Simulation summary

* O_i near the SiO$_{2}$/4H-SiC interface on the polar c-plane faces, depth 0.3 Å into 4H-SiC measured from interface 1, the (0001) Si face of 4H-SiC facing SiO$_{2}$, 1 C and 1 Si bonding partners at charge 0, 4 Si at charge -2: r²SCAN (remark: one site in one model; its depth differs with its charge; the same calculation in HSE06 missed its lab check) effective correlation energy U_eff at charge state -1 -4.68 eV